formula & space group & functional & formation enthalpy [eV atom⁻¹] \\
\hline
Br$_6$Cs$_2$LiSb & Fm$\bar{3}$m & r2SCAN+rVV10 & -1.49 \\